At the LAK on r2SCAN geometries level, an In atom (bonded to 6 O; 3.57 Å from the defect) at an O vacancy (charge +2; the missing O was bonded to 2 Ga and 2 Zn; nearest metals Ga at 2.1 Å, Zn at 2.2 Å, Zn at 2.3 Å, Ga at 2.4 Å and In at 3.4 Å) in a-InGaZnO4 obtained at a quenching rate of 3 K ps⁻¹ (remark: such values missed their lab check, which had only other elements; a learned potential made the glass; the sign means little, as η is near 1) shows a quadrupole coupling C_Q of ¹¹⁵In of 257 MHz. According to r2SCAN ΔSCF on r2SCAN+rVV10 geometries, a surface O atom (bonded to 3 Zn, and to In of the adsorbate; level with the adsorbate-free surface's top heavy atom) beside the adsorbed product of the step O-H* + InMe2(dmp) → O-InMe(dmp)* + CH4 (dmp = 3-dimethylaminopropyl) on hydroxylated wurtzite ZnO(0001) surface with 5.6 OH per nm² in bridge sites (adsorbed at a surface density of 0.92 × 10¹⁴ per cm²) (remark: its lab check passed, but had no case like this; the slab has an unscreened polarization field; the slab's own field lowers the top's lines by roughly 0.2 eV against the substrate's; the product may have lower forms) has a core-level O 1s binding energy (from the vacuum level of the adsorbate-free surface, calibrated to one measured line) of 532.39 eV, a core-level O 1s binding-energy shift (relative to the substrate's own line) of -0.89 eV and an initial-state part of the O 1s shift (relative to the substrate's own line) of -0.71 eV. According to G0W0@ωB97X-D3(BJ)//ωB97X-D3(BJ), gaseous Hf(SiH3)Cl3 (name: trichloro(silyl)hafnium) (remark: not checked against measurements) has a binding energy of occupied level 7 (counted from the highest, with levels of like energy grouped) of 13.6 eV, a binding energy of occupied level 8 (counted from the highest, with levels of like energy grouped) of 14.2 eV, a binding energy of occupied level 9 (counted from the highest, with levels of like energy grouped) of 17.7 eV and a binding energy of occupied level 10 (counted from the highest, with levels of like energy grouped) of 25.0 eV. According to DFT-HSE06, C_Al–Si_Al in α-aluminium oxide (lowest-energy configuration for each charge state) (remark: not checked against measurements) has a relaxation volume (charge +1, Fermi level at the valence band top) of -4.1 Å³ and a relaxation volume (charge +1, Fermi level at the conduction band bottom) of 4.1 Å³. According to DFT-r2SCAN, a Zn atom (bonded to 4 O; 2.72 Å from the defect) at interstitial H (charge +1; as a hydroxyl; nearest metals Zn at 2.4 Å, Zn at 2.5 Å, Ga at 2.6 Å, Zn at 2.7 Å and Ga at 3.0 Å) in amorphous ternary oxide containing gallium and zinc in a mole ratio of 2 to 1 (remark: such values missed their lab check; a learned potential made the glass; includes a lasting rearrangement of the glass) has a quadrupole coupling C_Q of ⁶⁷Zn of -26.0 MHz and a field-gradient asymmetry η of 0.29. According to r2SCAN-D4/SMD//B3LYP-D4, the aqueous cleavage of the Ge-H bond of GeH3-H by acid hydrolysis with H3O⁺ (3 further explicit waters, etchant at 1 mol/L, direct path with no adduct) (remark: this method missed its lab check; ωB97M-V's barriers for Ge and SiGe are far above those from measured etch rates) has a Gibbs energy barrier at 25 °C (largest rise from the reactants or any minimum reached first) of 131.6 kJ/mol and a log10 of the Eyring rate per bond in s⁻¹ (25 °C, 1 mol/L of etchant) of -10.3. According to rev-vdW-DF2//r2SCAN+rVV10, WF6 adsorbate on a bare m-ZrO2(001) slab (coverage 0.93 per nm², reacted: split into WOF4 (with O from the surface, on O and Zr) and 2 × F (on Zr), 2 W-F bonds opened) (remark: not checked against measurements; the surface is metastable, as it has a lower form; other products may be lower) has a reactive adsorption energy from the gas (negative if exothermic) of -4.70 eV. At the optB88-vdW//rev-vdW-DF2 level, the reaction Co(CH2CHCH2)(CO)3* → Co(CH2CHCH)(CO)3* + H* on Si-terminated CoSi2(111) precovered with 16.1 Si per nm² (1.49 nm² cell) (remark: the same calculation in rev-vdW-DF2 missed its lab check on clean surfaces' barriers; the barrier may be too low, as DFT didn't follow the whole path; it binds differently on the clean surface) shows an energy of the transition state less that on the clean surface, both relative to the gas of 0.02 eV.